## SrCo3(PO4)3 [Imma]
r²SCAN+U results
total magnetic moment per atom: 0.0 μ_B/atom

## Y2Sc3Ir2 [C2/m]
DFT-r2SCAN results
total magnetic moment per atom: 0.0 μ_B/atom

## Cr2ZrS4 [C2/m]
DFT-r2SCAN results
total magnetic moment per atom: 1.0 μ_B/atom

## Fr2VCl5F [I4mm]
r²SCAN+U+rVV10 results
total magnetic moment per atom: 0.0 μ_B/atom

## Y2Al [P63/mmc]
DFT-r2SCAN results
total magnetic moment per atom: 0.2 μ_B/atom

## Cs3Np2Br9 [R-3c]
r²SCAN+U results
total magnetic moment per atom: 0.0 μ_B/atom

## TlPu3Br8 [R-3m]
r²SCAN+rVV10 results
total magnetic moment per atom: 1.4 μ_B/atom

## Hf3VIn2C2 [P3m1]
DFT-r2SCAN results
total magnetic moment per atom: 0.0 μ_B/atom